## Al6P2As3Sb in Cm, +1.6% uniaxial strain along [001]
DFT-PBE results
calculated band-gap energy: 1.34 eV

## CoAu$_2$Cu$_3$ in P2/m, -0.5% biaxial strain parallel to (001)
EAM (force field) results
E$_{strain}$: 0.435 meV per atom
average in-plane normal stress (+ tensile, − compressive): -1.062 GPa

## Hf<sub>2</sub>SrBaO<sub>6</sub> in P4/mmm
DFT-PBEsol results
calculated band-gap energy: 3.62 eV

## MoWO$_5$ in I4mm, under 10 GPa pressure
rev-vdW-DF2 results
N(E) within ~0.2 eV of E$_F$: 0.432 states/eV per atom

## Tl$_2$BC$_2$ in I4/mmm
DFT-PBEsol results
theoretical density: 9.864 g/cm^3
⟨d$_{NN}$⟩: 1.869 angstrom
a: 3.658 angstrom
lattice parameter c: 11.16 angstrom
mean bond length between the Tl site and its 5 nearest neighbours: 2.572 angstrom

## CdSnSeTe in P3m1
PET-OMat-S (machine-learned potential) results
remark: without LO-TO splitting
maximum zone-center phonon frequency (no LO-TO splitting): 142 cm-1

## PbSi$_2$C$_3$ in Imm2, +1.6% strain applied along the [010] axis
PBEsol+D3(BJ) results
electron band mass: 0.27 m₀

## Ga$_5$AlP$_3$As$_3$ in Pmm2
PET-OMat-S (machine-learned potential) results
bulk modulus K: 68 GPa

## SnF$_2$ in P4$_1$2$_1$2, +0.8% strain applied along the [100] axis
PET-OMat-S (machine-learned potential) results
lowest Γ-point phonon frequency excluding acoustic modes (imaginary reported as negative): 33.16 cm-1

## InGaN$_2$ in P3m1
DFT (LDA) results
average volume per atom: 13.0 Å³ per atom

## Ga$_4$PAsSb$_2$ in Pm, +2.4% uniaxial deformation along [100], cell otherwise fixed
DFT-r2SCAN results
E$_{strain}$: 4.369 meV per atom
stress along the uniaxial loading direction (positive for tension): 2.436 GPa

## SrCd2O3 in Cmmm
CHGNet 0.3.0 (machine-learned potential) results
lowest Γ-point phonon frequency excluding acoustic modes (imaginary reported as negative): -241.7 cm-1

## HfZr in P$\bar{6}$m2, -3% biaxial strain parallel to (0001)
PET-OMat-S (machine-learned potential) results
remark: without LO-TO splitting
maximum zone-center phonon frequency (no LO-TO splitting): 114 cm-1

## MgCdIn$_4$O$_8$ in F$\bar{4}$3m
MACE-MPA-0 (machine-learned potential) results
remark: without LO-TO splitting
maximum zone-center phonon frequency (no LO-TO splitting): 592 cm-1

## Sc$_2$PbSnO$_6$ in R$\bar{3}$
DFT-PBEsol results
theoretical density: 6.032 g/cm^3
⟨d$_{NN}$⟩: 2.091 angstrom
a: 5.675 angstrom
lattice parameter c: 15.16 angstrom
mean bond length between the Sc site and its 6 nearest neighbours: 2.151 angstrom

## TiPtS$_2$Se$_2$ in Pm
optB86b-vdW results
average volume per atom: 20.3 Å³ per atom